Computed values

Sn_4 adsorbed on a 2D h-BN monolayer, minimum-energy piled-up or vertical arrangement / r²SCAN+rVV10 / shortest Sn-Sn distance within the cluster 2.82 Å / shortest distance to a surface B atom 3.69 Å / net Bader charge on the cluster 0.05 e / net Hirshfeld spin moment on the cluster 0.0 μB / adhesion energy against the free cluster frozen in this shape (positive if bound) 0.36 eV